DFT results

With DFT (r2SCAN), we obtain for a Ga dangling bond (backed by two As and one O) with Si in place of the Ga near the interface of Al2O3 on Ga-terminated GaAs(001) (0.7 Å beneath interface 1 in GaAs, upper cation-terminated (001) GaAs–Al2O3 interface) (remark: one site in one model; one charge is only metastable; the same calculation in HSE06 missed its lab check) a (0/-1) charge transition level above the VBM of GaAs of 2.12 eV.
With TASK, we obtain for an interfacial As dangling bond backed by three Ga, with H added, in HfO2/GaAs(110) (d = 1.1 Å from interface 2 into GaAs, lower GaAs(110)/HfO2 interface) (remark: one site in one model; a lower structure may be missing; a nearby site is lower; a lower state of another sort isn't counted; includes a wider rearrangement of the stack; its depth differs with its charge; the same calculation in HSE06 missed its lab check) a (0/-2) charge transition level above the VBM of GaAs of 1.48 eV.